DFT results

[GGA-PBE] MgCd, (110) film, about 8 Å thick, with Pb for the outermost Cd: density of states within about 0.2 eV of the Fermi level = 0.332 states/eV per atom
[GGA-PBEsol] monoclinic NbMoS4 in #8, two-dimensional (2D) nanosheet, 1-layer: theoretical band gap = 0.00 eV
[PET-MAD-S 1.6 (machine-learned potential)] trigonal ordered CdS0.75Se0.25 in #156, neutral Se on the S site (site 1 of 3), 32-atom host supercell, chemical potentials taken from the elemental phases: formation energy = 0.16 eV
[r2SCAN+rVV10] monoclinic InAl3AsBi3 in #8, (010)-oriented surface, film thickness 8.9 Å (remark: doubtful: it includes the strain energy of another functional's geometry): surface energy = 0.50 J/m²